compound & space group & theory & remark & lowest optical phonon at the zone centre (negative if imaginary) [cm⁻¹] \\
\hline
Na3Ba3As2Bi & P-62m, hexagonal & PET-OMat-S (machine-learned potential) & - & 53.20 \\
V2TiMoO8 & Cmm2, orthorhombic & DFT-PBEsol & - & 144.9 \\
ordered W0.2Mo0.8S0.8Se1.2 & Cm, monoclinic & rVV10 & - & 50.06 \\
Sr2Zr3O8 & C2/m, monoclinic & DFT-PBEsol & - & 104.6 \\
Nb2WCN2 & P-6m2, hexagonal & DFT-PBEsol & - & 136.4 \\
Pb3ZnSTe3 & Amm2, orthorhombic & DFT-PBEsol & - & 29.67 \\
Cd3Zn2Te5 & Cm & PET-OMAD-S (machine-learned potential) & - & 35.34 \\
Sb2SSe2 & R-3m & rev-vdW-DF2 & - & 50.20 \\
Ta8Ru & I4/mmm, tetragonal & MACE-MPA-0 (machine-learned potential) & - & 85.76 \\
ScSiTe3 & P-31m & PET-OMat-S+D3(BJ) (machine-learned potential) & - & 55.56 \\
ZrTi2WN2 & Amm2, orthorhombic & PET-OMAD-S (machine-learned potential) & - & 102.3 \\
Ag2HgSiSe3Te & Cm & DFT-PBEsol & - & 15.69 \\
Ta5W4Cu & P4/mmm, tetragonal & EAM (force field) & - & 48.10 \\
W2IrRh & P4/mmm, tetragonal & PET-OMat-S (machine-learned potential) & - & 108.6 \\
MoNi2Zn & P4/mmm & PET-OMat-S (machine-learned potential) & - & 138.7 \\
Pd4Cu5 & I4/mmm, tetragonal & DFT-PBEsol & - & 99.88 \\
Hf4CN & Cmmm, orthorhombic & MACE-MPA-0 (machine-learned potential) & - & 28.09 \\
La8AgCu2 & C2/m, monoclinic & DFT-PBEsol & - & 24.12 \\
CdSnSCl2 & Cmcm, orthorhombic & DFT (LDA) & - & 46.40 \\
Ti5WRu4 & P4/mmm & PET-OMAD-S (machine-learned potential) & - & 59.54 \\
Ta2RuSi2 & C2/m, monoclinic & SevenNet-l3i5 (machine-learned potential) & - & 83.22 \\
BaSr2Mg2In2 & R-3m & PET-MAD-S 1.6 (machine-learned potential) & - & 53.92 \\
CoPtNiAl & R3m, rhombohedral & DFT-PBEsol & - & 77.08 \\
Hf4CoAg & P4/mmm & DFT-PBEsol & - & 51.91 \\
PtAu4Ag & Cmc21 & EAM (force field) & - & 31.97 \\
CoNi4Cu5 & C2/m & DFT-PBEsol & - & 115.0 \\
HfCu4Zn4 & I4/mmm, tetragonal & PET-MAD-S 1.6 (machine-learned potential) & doubtful: it relaxed to a cell whose proportions differ from the given one's by over 8% & 88.05 \\
Mg2CdZn2S5 & I-4m2 & MACE-MPA-0 (machine-learned potential) & - & 44.47 \\
MgAu6Zn5 & Immm, orthorhombic & DFT-PBEsol & - & 17.60 \\
TiPd4Al3 & R-3m, rhombohedral & EAM (force field) & - & 62.69 \\
Rb2CaSn2Se4 & C2/m, monoclinic & PET-OMat-S (machine-learned potential) & - & 22.49 \\
Ti3TaIn2 & P-3m1, trigonal & DFT-PBEsol & - & 95.83 \\